We ran DFT (r2SCAN) on H_O (one H on an O site) in amorphous InGaZnO4 (sample of 47 electron-trapping sites, Fermi energy at the conduction band edge) (remark: a learned potential made the glass; not checked against measurements) and found that its fraction of sites where charge state +1 has the lowest formation energy is 100 %.